rhombohedral Bi₂Se₃ (bismuth selenide) in R-3c, rhombohedral by r²SCAN+rVV10 shifted to the HSE06 gap -> refractive index at long wavelengths 3.90, electronic permittivity 15.2, refractive index at 589 nm 5.62, birefringence at long wavelengths 0.026, birefringence at 589 nm 0.493, onset of direct absorption at 1 per μm 1.39 eV; vs observed: Bi2Se3 (R-3m): electronic permittivity = 29 (in the basal plane, 298 K, from oscillator fit, free-carrier term separated, infrared reflectance)
TlBi2Cl7 in P-1 by r²SCAN shifted to the HSE06 gap with spin–orbit coupling -> refractive index at long wavelengths 2.17, electronic permittivity 4.70, refractive index at 589 nm 2.28, birefringence at long wavelengths 0.036, birefringence at 589 nm 0.041, Abbe number 13